CaCeBi2O6 (P-1)
functional: r2SCAN
volume: 16.1 Å³/atom